compound, space group, case, functional, remark, result
La2O2Se, P-3m1, -, DFT (r2SCAN), -, magnetic moment 0.00 μB per atom
C6ON4, P21/c, -, the Bethe-Salpeter equation (on r2SCAN's bands), -, binding energy of the lowest singlet exciton by the Bethe-Salpeter equation 2.408 eV; height of the lowest singlet exciton above the lowest triplet 1159.5 meV; separation of the lowest singlet from the first that isn't dark 0.000 meV; height of the first bright exciton above the lowest singlet 243 meV
Lu2SnO5, Cmcm, -, r2SCAN+rVV10, -, formation energy -3.12 eV per atom
La2O2Te, P-3m1, -, r2SCAN+rVV10, -, bulk modulus 89 GPa
SrPd, Pm-3m, -, DFT (r2SCAN), -, volume 25.4 Å³ per atom
CrAu4, I4/m, (231) surface, DFT (r2SCAN), -, surface energy 1.13 J/m²
LaPdSbO6, P312, -, DFT (r2SCAN), -, lattice thermal conductivity in its best direction at 300 K by the Boltzmann equation in r2SCAN 10.18 W/(m K)
Sc2S3, Fddd, temperature: 300, "Boltzmann equation in PET-MAD, on a structure that the potential relaxed and DFT didn't", -, share of the lattice thermal conductivity that is tunnelling between modes at 300 K by the Boltzmann equation in a learned potential 7.04 %; share of the heat-carrying phonons' scattering that is by four-phonon collisions at 300 K by the Boltzmann equation in a learned potential 3.5 %; free path beyond which half of the heat is carried at 300 K by the Boltzmann equation in a learned potential 46.5 nm; lattice thermal conductivity along a at 300 K by the Boltzmann equation in a learned potential 4.93 W/(m K); lattice thermal conductivity along b at 300 K by the Boltzmann equation in a learned potential 5.86 W/(m K); lattice thermal conductivity along c at 300 K by the Boltzmann equation in a learned potential 5.74 W/(m K)
kesterite Cu2ZnGeTe4, -, -, r2SCAN+rVV10, -, volume 26.8 Å³ per atom
Mg5SeS4, I4/mmm, -, "Kwant, on bands from HSE06 with spin-orbit coupling", "or more, for an indirect gap, without phonons", tunnelling resistance at zero bias 5 log₁₀ of Ω cm²
CsCl-type ThBi, -, -, DFT (r2SCAN), -, density 11.84 g/cm³; energy above competing phases 87 meV/atom; cohesive energy 4.75 eV/atom; states at Fermi level 0.51 per eV per atom
Ba3NiTa2O9, P-3m1, -, DFT (r2SCAN), -, magnetic moment 0.00 μB per atom